{"compound": "aqueous-phase [Hf(C₄H₄O₅)(H₂O)₅]2+", "system": "dodecahedral, singlet, ligand bound by 1 alcohol O and 2 carboxyl O, protonated at carboxyl O; ligand, in any protonation state: L-malate", "method": "ωB97M-V/SMD//B3LYP-D4 with 12 explicit outer waters", "total charge on the outer waters from IAO population analysis [e]": 0.67}
{"compound": "uncharged aqueous species [Pt(NO₃)₂(H₂O)₂]", "system": "square planar, singlet, ligand bound by 2 O; ligand, in any protonation state: nitrate", "method": "ωB97M-V/SMD//B3LYP-D4 with 12 explicit outer waters", "total charge on the outer waters from IAO population analysis [e]": 0.20}
{"compound": "[Ge(H₃SiO₄)(H₂O)₂]⁺ dissolved in water", "system": "trigonal pyramidal, singlet, ligand bound by 1 O, protonated at O ×3; ligand, in any protonation state: silicate", "method": "ωB97M-V/SMD//B3LYP-D4 with 12 explicit outer waters", "remark": "a structure keeps a stray imaginary mode", "total charge on the outer waters from IAO population analysis [e]": 0.47}
{"compound": "aqueous-phase [Au(C₃H₃O₄)(H₂O)₃]2+", "system": "square planar, singlet, ligand bound by 1 carboxyl O, protonated at carboxyl O; ligand, in any protonation state: malonate", "method": "ωB97M-V/SMD//B3LYP-D4 with 12 explicit outer waters", "remark": "a species may have a lower form", "total charge on the outer waters from IAO population analysis [e]": 0.77}